We ran r2SCAN on tetragonal Ce2NiO2Se2 (P-4m2) and found that its wavelength (dip in reflectance) is 520 nm and its reflectance (dip in reflectance) is 18 %.
We ran r2SCAN on tetragonal intermetallic Sr2LaPt4Sn3 (P-4m2) and found that its wavelength (dip in reflectance) is 410 nm and its reflectance (dip in reflectance) is 34 %.
When tetragonal rubidium manganese telluride (RbMnTe2) (I-4m2) is calculated with r2SCAN+rVV10, the wavelength (dip in reflectance) is 680 nm and the reflectance (dip in reflectance) is 6 %.
We ran r2SCAN on monoclinic intermetallic Au5Zn2Al2 (C2/m) and found that its wavelength (dip in reflectance) is 500 nm and its reflectance (dip in reflectance) is 71 %.
When tetragonal intermetallic Ti4WRh3 (P4/mmm) is calculated with r2SCAN, the wavelength (dip in reflectance) is 420 nm and the reflectance (dip in reflectance) is 47 %.
When tetragonal intermetallic La2Ag4Zn3Al (P-4m2) is calculated with r2SCAN, the wavelength (dip in reflectance) is 390 nm and the reflectance (dip in reflectance) is 34 %.
We ran r2SCAN on ScCoNiIn (F-43m) and found that its wavelength (dip in reflectance) is 660 nm and its reflectance (dip in reflectance) is 50 %.
We ran r2SCAN on hexagonal Ti3Rh3Ge2Si (P-62m) and found that its wavelength (dip in reflectance) is 570 nm and its reflectance (dip in reflectance) is 50 %.